Computed values

At the HSE06 level, an O vacancy with added F near the interface of orthorhombic HfO2(100) on amorphous SiO2 (0.3 Å into the orthorhombic HfO2 from interface 1) (remark: one site in one model) shows a net spin moment (charge state +1) of 0.00 μB, a length of the F atom's shortest bond, to Hf (charge state +1) of 2.109 Å and an intrinsic atomic orbital (IAO) charge of the F atom (charge state +1) of -0.49 e.
At the HSE06 level, an interstitial C atom close to the interface between Al<sub>2</sub>O<sub>3</sub> and 4H-SiC(0001) (interface 2, 4H-SiC (000-1) (C face)/amorphous Al<sub>2</sub>O<sub>3</sub>, d = 4.4 Å into the Al<sub>2</sub>O<sub>3</sub>, in the +2 charge state bonded to 1 Al + 2 O, in the -2 charge state to 3 Al + 1 O) (remark: one site in one model) shows a net spin moment (charge state +1) of 1 μB, a length of the C atom's shortest bond, to O (charge state +1) of 1.355 Å, an intrinsic atomic orbital (IAO) charge of the C atom (charge state +1) of -0.04 e and a largest Hirshfeld spin of one atom, on C (charge state +1) of 0.57 μB.
According to rev-vdW-DF2 on r2SCAN+rVV10 geometries, one F atom on free-standing monolayer 1H-MoS2 with two S vacancies, one in each face and as close as they can be (at the transition state for passing through) (remark: bonds of the sheet break open) has a net spin moment of 1 μB, a size of the largest atomic moment that opposes the main one (in its PAW sphere) of 0.79 μB and a size of the largest atomic moment (in its PAW sphere) of 0.85 μB.
According to HSE06, the V_N + 2H defect close to the Al<sub>2</sub>O<sub>3</sub>/GaN(0001) interface (6.2 Å from the Al<sub>2</sub>O<sub>3</sub>/N-face GaN(000-1) interface (interface 2), on the GaN side) (remark: one site in one model) has a net spin moment (charge state -1) of 0.00 μB.
According to HSE06, an O vacancy with 2 N in place of 2 O beside it near the interface of amorphous HfO2 on amorphous InGaZn4O7 (0.6 Å into the amorphous InGaZn4O7 from interface 1) (remark: one site in one model; the defect moves or rebonds away from this site) has a net spin moment (charge state +6) of 0.00 μB.
At the HSE06 level, a Si dangling bond (backed by two C and one N) with B substituted for the Si, near the interface of nitrided SiO<sub>2</sub> on 4H-SiC(11-20) (0.7 Å on the 4H-SiC side of interface 2) (remark: one site in one model) shows a net spin moment (charge state 0) of 0.00 μB, a length of the B atom's shortest bond, to N (charge state 0) of 1.517 Å and an intrinsic atomic orbital (IAO) charge of the B atom (charge state 0) of 0.32 e.
At the rev-vdW-DF2 on r2SCAN+rVV10 geometries level, a single H atom on free-standing graphene with a 5-7-7-5 (Stone-Wales) defect (at the penetration transition state) (remark: bonds of the sheet break open) shows a net spin moment of 1 μB.
According to r2SCAN, an Mn atom dissolved interstitially in amorphous Si<sub>2</sub>N<sub>2</sub>O (q = 0, cell-to-cell mean) (remark: a learned potential made the glass; the guest binds to a flaw of the glass in some cells) has a net spin moment (at the start of migration) of 4.3 μB, a distance from Mn to its nearest atom (at the start of migration) of 1.95 Å and a strain energy of the glass (at the start of migration) of 5.02 eV.